First-principles data

At the r2SCAN level, In₄N₃P (P3m1, #156) shows a density of 6.209 g/cm³, a mean distance to the nearest neighbour of 2.209 Å, a lattice constant a of 3.679 Å, a lattice constant c of 12.14 Å and a mean distance from the In site to its first shell of neighbours of 2.202 Å.
According to r2SCAN, CdBi₂HfO₆ (R3, #146) has a density of 9.078 g/cm³, a mean distance to the nearest neighbour of 2.141 Å, a lattice constant a of 5.886 Å, a lattice constant c of 14.72 Å and a mean distance from the Cd site to its 6 nearest neighbours of 2.329 Å.
At the r2SCAN level, NaLiZnSe₂ (P3m1, #156) shows a density of 4.033 g/cm³, a mean distance to the nearest neighbour of 2.560 Å, a lattice constant a of 4.133 Å, a lattice constant c of 7.050 Å and a mean distance from the Se site to its first shell of neighbours of 2.502 Å.
At the r2SCAN level, Ca₂Cu₄SeO₃ (Cm, #8) shows a density of 5.457 g/cm³, a mean distance to the nearest neighbour of 2.160 Å, a lattice constant a of 14.66 Å, a lattice constant b of 3.246 Å, a lattice constant c of 6.257 Å and a β of the conventional cell of 109.5 °.
According to HSE06, LaInS₂ (P6₃/mmc, #194) has a density of 4.531 g/cm³, a mean distance to the nearest neighbour of 2.993 Å, a lattice constant a of 4.237 Å, a lattice constant c of 14.99 Å and a mean distance from the La site to its 6 nearest neighbours of 2.895 Å.
According to r2SCAN, TiGaAl₂ (I4/mmm, #139) has a density of 4.561 g/cm³, a mean distance to the nearest neighbour of 2.682 Å, a lattice constant a of 3.792 Å, a lattice constant c of 8.685 Å and a mean distance from the Ti site to its 12 nearest neighbours of 2.816 Å.
In experiments on BaS (Fm-3m), the density is 4.25 g/cm³ (given as specific gravity). At the r2SCAN level, BaS (P63/mmc) shows a density of 4.316 g/cm³, a mean distance to the nearest neighbour of 3.198 Å, a lattice constant a of 4.402 Å, a lattice constant c of 7.767 Å and a mean distance from the S site to its 6 nearest neighbours of 3.198 Å.
In experiments on IBr (Cmc21), the density is 4.4157 g/cm³ (273 K). According to rVV10, IBr (P2₁/c, #14) has a density of 4.700 g/cm³, a mean distance to the nearest neighbour of 2.688 Å, a lattice constant a of 12.09 Å, a lattice constant b of 4.368 Å, a lattice constant c of 12.78 Å and a β of the conventional cell of 120.0 °.